First-principles data

- Li4AgCl5 [R3m], +1% [1-100] uniaxial strain: DFT (r2SCAN) lattice constant a 3.927 Å, lattice constant c 48.94 Å, density 2.402 g/cm³, mean distance to the nearest neighbour 2.376 Å, shortest distance from Cl to its first shell of neighbours 2.354 Å, longest distance from Cl to its first shell of neighbours 2.594 Å